{"formula": "polar orthorhombic HfO2 (space group 29) with cation-site Eu at 12.5% and compensating O vacancies on 3.12% of the O sublattice", "case": "0 GPa, one Hf28Eu4O62 quasirandom supercell, spatially uniform +P to −P switching, tetragonal pathway", "xc": "r2SCAN+rVV10", "remark": "not checked against measurements; the tetragonal structure is distorted; the reversed state isn't stable", "barrier for reaching the tetragonal structure [meV per formula unit]": 44.8}
{"formula": "polar orthorhombic Hf0.5Zr0.5O2 (space group 29) with cation-site Eu at 12.5% and compensating O vacancies on 3.12% of the O sublattice", "case": "0 GPa, one Hf14Zr14Eu4O62 quasirandom supercell, spatially uniform +P to −P switching, tetragonal pathway", "xc": "r2SCAN+rVV10", "remark": "not checked against measurements; the tetragonal structure is distorted; the reversed state isn't stable", "barrier for reaching the tetragonal structure [meV per formula unit]": 23.6}